(100)-oriented tetragonal InAl2As2Sb surface (space group I-4m2), film thickness 8.5 Å by r²SCAN -> electron affinity (EA) 3.98 eV
(100)-oriented orthorhombic BeHgZn3Te5 surface (space group Imm2), film thickness 4.3 Å by PBEsol -> electron affinity (EA) 3.29 eV
(11-20)-oriented trigonal GaAl3N2P2 surface (space group P3m1), film thickness 3.5 Å by PBEsol -> electron affinity (EA) 3.29 eV
(100)-oriented tetragonal CaMgBi surface (space group I4/mmm), film thickness 4.5 Å by v2-sregTM -> electron affinity (EA) 3.32 eV
HgBiAs, (11-20) film, ~8 Å thick by HSE12s (remark: doubtful: this k-mesh is coarse for a metal) -> electron affinity (EA) 3.75 eV
(001)-oriented wolframite-type gallium niobate surface, film thickness 4.9 Å by HISS+SOC -> electron affinity (EA) 3.73 eV
(010)-oriented monoclinic Sn3Ge2Si surface (space group Cm), slab thickness 8.6 Å, H-passivated by PBEsol -> electron affinity (EA) 3.62 eV
(100)-oriented tetragonal Si3Ge2Sn surface (space group I-4m2), slab thickness 8.0 Å, H-passivated by HSE06 -> electron affinity (EA) 3.32 eV